- trigonal Ta3MoSi2C2 (space group No. 156), keeping the Ta3MoGa2C2 lattice: PBEsol density of states within about 0.2 eV of the Fermi energy 0.526 states/eV per atom
- tetragonal Ba2P (space group No. 141): optB88-vdW density of states within about 0.2 eV of the Fermi energy 0.700 states/eV per atom